Formula	System	Functional	Remark	Ionisation energy (from the bulk band edge, polarization's positive face) [eV]	Ionisation energy (from the bulk band edge, polarization's negative face) [eV]
a free-standing (111) film of 3 cation layers cut from polar orthorhombic (Pca21) ZrO2	polar axis c, with 1 × (OH⁻ added on the positive face and H⁺ added on the negative face) per 46 Å² cell	r2SCAN+rVV10	the same calculation in HSE06 missed its lab check; sensitive to the arrangement of H; the k-mesh can miss a band edge	6.91	6.57